## Y6Zn2AlIn3 (I4mm)
LDA results
DOS within ~0.4 eV of EF: 0.639 states/eV per atom

## rhombohedral Ba2LaTaO6 (R-3), +2.4% isotropic strain within the (10-10) plane
MACE-MPA-0 (machine-learned potential) results
volume per atom: 16.9 A^3/atom

## In4GaPAs4 (Imm2), -2.4% uniaxial strain along [010], other dimensions held
BEEF-vdW results
lowest optical phonon frequency at Γ (imaginary shown as negative): 42.26 cm^-1

## rhombohedral CaZn2TeO6 (R3)
MACE-MPA-0+D3(BJ) (machine-learned potential) results
lowest optical phonon frequency at Γ (imaginary shown as negative): 90.75 cm^-1

## tetragonal WMn2Pt (P4/mmm), -0.8% [110] uniaxial strain
PBEsol+SOC results
DOS within ~0.2 eV of EF: 0.794 states/eV per atom
maximum site-projected spin moment: 1.125 μB
maximum magnitude of the site-projected orbital moment: 0.018 μB

## orthorhombic Cu2SnS3 (Imm2)
r2SCAN results
cell length a: 3.877 angstrom
lattice constant b: 11.49 angstrom
length of lattice vector c: 5.382 angstrom
theoretical density: 4.737 g/cm3
nearest-neighbor distance averaged over all atoms: 2.318 angstrom
observed: Cu2SnS3 (cubic, F-43m): density 4.69 g/cm³ (X-ray density from lattice parameters)

## RhGaS (Pmn21)
rVV10 results
volume per atom: 17.1 A^3/atom

## trigonal Al3P2As (P3m1), P = 1 GPa
HSE06 results
computed Eg: 2.03 eV

## tetragonal Ti3TaIn2 (P4/mmm), P = 10 GPa
r2SCAN results
DOS within ~0.2 eV of EF: 0.587 states/eV per atom

## trigonal CsIrTe2 (P-3m1)
SevenNet-l3i5 (machine-learned potential) results
volume per atom: 32.1 A^3/atom

## monoclinic AgAlSe2O8 (C2/m)
PBEsol results
remark: doubtful
hole eff. mass (directional harmonic avg.): 4.668 m_0

## MgCdZnO3 (P-3m1), -2% uniaxial strain along [0001]
HSE06 results
computed Eg: 2.75 eV

## tetragonal ordered W0.5Mo0.5Pt2 (P4/mmm)
PBEsol+DMFT results
computed Eg: 0.00 eV

## cubic MgZrPdAg (F-43m)
r2SCAN results
theoretical density: 7.561 g/cm3
nearest-neighbor distance averaged over all atoms: 2.865 angstrom
cell length a: 6.617 angstrom
average Pd-site bond length (8 nearest neighbors): 2.865 angstrom

## orthorhombic In2AlPSb2 (Imm2)
HSE06 results
cell length a: 4.349 angstrom
lattice constant b: 4.396 angstrom
length of lattice vector c: 18.59 angstrom
theoretical density: 4.963 g/cm3
nearest-neighbor distance averaged over all atoms: 2.634 angstrom
mean bond length at the P site for 4-fold coordination: 2.549 angstrom

## rhombohedral Ga4AlP3As2 (R3m), +1.5% isotropic strain within the (10-10) plane
r2SCAN results
energy difference ΔE with respect to the unstrained lattice: 5.132 meV atom⁻¹
avg. in-plane stress (+ = tension): 2.526 GPa

## tetragonal Cs2SeI4 (I4/mmm), +2.4% isotropic strain within the (001) plane
r2SCAN results
cell length a: 8.660 angstrom
length of lattice vector c: 10.14 angstrom
theoretical density: 3.722 g/cm3
nearest-neighbor distance averaged over all atoms: 3.164 angstrom
shortest Se–neighbor distance in the first coordination shell: 2.837 angstrom
maximum first-shell bond length around selenium: 2.837 angstrom

## BeMn2O3 (Imm2)
r2SCAN+rVV10 results
remark: not the ground state
net magnetization: 1.67 μB per atom

## tetragonal MoFe2Ni (P4/mmm), P = 2.5 GPa
PBEsol+SOC results
remark: doubtful
net magnetization: 0.45 μB per atom

## orthorhombic Nb5Mo3 (Pmm2)
r2SCAN results
computed Eg: 0.00 eV

## TiV3 (P4/nmm)
PBEsol results
volume per atom: 13.9 A^3/atom

## hexagonal ScRh3 (P63/mmc)
MACE-MPA-0 (machine-learned potential) results
remark: without LO-TO splitting
highest Γ-point phonon frequency: 209 cm^-1

## trigonal Ba2CaTe3 (P-3m1)
r2SCAN results
hole eff. mass (directional harmonic avg.): 0.433 m_0

## hexagonal Y3Ir2CuAl3 (P-62m)
PBEsol results
remark: without LO-TO splitting
highest Γ-point phonon frequency: 289 cm^-1

## TiSi2C3 (P3m1)
HISS results
computed Eg: 1.81 eV

## Sb4AlNAs4 (I-4)
r2SCAN results
lowest optical phonon frequency at Γ (imaginary shown as negative): 58.81 cm^-1

## rhombohedral Na2LiRhCl6 (R3), +1.6% [0001] uniaxial strain
r2SCAN+rVV10+SOC results
computed Eg: 2.26 eV

## triclinic MnPtO4 (P-1)
MS0 results
computed Eg: 1.30 eV

## Ge5SSe3Te (R3m)
LDA results
computed Eg: 0.33 eV

## rhombohedral SrMgAuGa (R3m)
r2SCAN results
theoretical density: 6.135 g/cm3
nearest-neighbor distance averaged over all atoms: 2.826 angstrom
cell length a: 4.521 angstrom
length of lattice vector c: 17.37 angstrom
average Au-site bond length (6 nearest neighbors): 2.692 angstrom

## tetragonal BaAg2Ge2 (I4/mmm)
r2SCAN results
DOS within ~0.2 eV of EF: 0.359 states/eV per atom

## trigonal ordered Si0.5Ge0.5 (P3m1), P = 4.5 GPa
B3LYP results
computed Eg: 1.65 eV
observed: Si0.5Ge0.5 (alloy, amorphous): optical gap 1.43 eV (film, hydrogenated a-Si,Ge:H, about 50 at.% Ge, magnetron sputtered, Tauc plot)